Calculated properties

At the r2SCAN+U level, Fe3AsO6 (Cm) shows a calculated Eg of 1.70 eV.